Calculated properties

hydroxylated α-Al$_2$O$_3$(0001) (15.3 bridging OH/nm²), Al atom (in C2H6AlO; bonded to O and C, and to 2 O of the surface) of the adsorbed product of the step O-AlMe2* + H2O2 → O-AlMe(OMe)* + H2O (earlier: AlMe3 monomer binds at O-H and loses Me as CH4), coverage 0.73 per nm²
functional: HSE06 ΔSCF on r²SCAN+rVV10 geometries
remark: its lab check passed, but had no case like this; the product may have lower forms
core-level Al 2p3/2 binding-energy shift (relative to the substrate's own line): 0.02 eV

(0001) surface of AlN with three fluorine atoms for every four outermost aluminum atoms, surface Al atom (bonded to H and 3 N; 1.9 Å below the adsorbate-free surface's top heavy atom) beside intact adsorbed SiH4, coverage 1.00 per nm²
functional: HSE06 ΔSCF on r²SCAN+rVV10 geometries
remark: its lab check passed, but had no case like this; the slab has an unscreened polarization field; the slab's own field lowers the top's lines by roughly 0.55 eV against the substrate's; a bond of the surface opens
core-level Al 2p3/2 binding-energy shift (relative to the substrate's own line): 0.28 eV

α-cristobalite SiO2(101) with 4.9 single silanols per nm², Al atom (in C4H10AlO3; bonded to O and C, and to 2 O of the surface) of the adsorbed product of the step O-AlEt2* + O3 → O-AlEt(OOOEt)* (earlier: AlEt3 monomer binds at O-H and loses Et as C2H6), coverage 0.61 per nm²
functional: PBEsol ΔSCF on r²SCAN+rVV10 geometries
remark: not checked against measurements; the product may have lower forms
core-level Al 2p3/2 binding-energy shift (relative to Al bonded to 3 C in gaseous AlEt3): 0.40 eV